Simulation summary

HSE06 predicts that CdThMo3O12 (P63/m, No. 176) has a calculated E_gap of 5.21 eV.